Calculated properties

## ZrRuGa (P-62m)
DFT-PBEsol results
cell volume per atom: 16.1 Å³/atom